DFT results

Q: What does GGA-PBEsol give for a sheet of GeSe (+1.5% biaxial strain in its plane)?
A: The conduction band minimum below the vacuum level is 3.62 eV.

Task: estimate the HSE06@PBE result for a two-dimensional crystal of ordered In0.75Ga0.25Te (+3% biaxial strain in its plane).
Answer: conduction band minimum below the vacuum level 4.25 eV

Task: estimate the GGA-PBEsol result for a two-dimensional crystal of arsenic (-2% biaxial strain in its plane).
Answer: conduction band minimum below the vacuum level 3.98 eV

Task: estimate the GGA-PBE result for a two-dimensional crystal of indium monotelluride (+0.5% biaxial strain in its plane).
Answer: conduction band minimum below the vacuum level 4.12 eV

Task: estimate the DFT-LDA result for a two-dimensional crystal of lead(II) oxide (+6% uniaxial strain in its plane, at right angles to a shortest lattice vector).
Answer: conduction band minimum below the vacuum level 2.32 eV

Task: estimate the r2SCAN meta-GGA result for a sheet of HfSTe (-1.2% biaxial strain in its plane).
Answer: conduction band minimum below the vacuum level 4.62 eV

Q: What does RPBE give for a two-dimensional crystal of AsSbSe3 (remark: doubtful)?
A: The conduction band minimum below the vacuum level is 4.73 eV.

Task: estimate the GGA-PBEsol result for a two-dimensional crystal of lead selenite.
Answer: conduction band minimum below the vacuum level 2.25 eV

Q: What does r2SCAN meta-GGA give for a two-dimensional crystal of MoSeTe (remark: doubtful)?
A: The conduction band minimum below the vacuum level is 4.08 eV.

Q: What does HSE06 hybrid DFT give for a two-dimensional crystal of P2SeS2?
A: The conduction band minimum below the vacuum level is 3.31 eV.

Task: estimate the HSE06 hybrid DFT result for a two-dimensional crystal of molybdenum diselenide (+2% uniaxial strain in its plane, at right angles to a shortest lattice vector).
Answer: conduction band minimum below the vacuum level 3.78 eV

Q: What does GGA-PBEsol give for a two-dimensional crystal of PbSn3O4 (-1.6% uniaxial strain in its plane, at right angles to a shortest lattice vector) (remark: doubtful)?
A: The conduction band minimum below the vacuum level is 2.72 eV.

Q: What does GGA-PBEsol give for a sheet of SnO (-1.5% uniaxial strain along a shortest lattice vector)?
A: The conduction band minimum below the vacuum level is 2.55 eV.

Task: estimate the GGA-PBEsol result for a two-dimensional crystal of CdSeMoO6 (+1% biaxial strain in its plane).
Answer: conduction band minimum below the vacuum level 5.13 eV

Task: estimate the r2SCAN meta-GGA result for a two-dimensional crystal of ordered W0.25Mo0.75O3 (+0.5% uniaxial strain in its plane, at right angles to a shortest lattice vector) (remark: doubtful).
Answer: conduction band minimum below the vacuum level 7.99 eV

Task: estimate the HSE06 hybrid DFT result for a two-dimensional crystal of tungsten diselenide.
Answer: conduction band minimum below the vacuum level 3.26 eV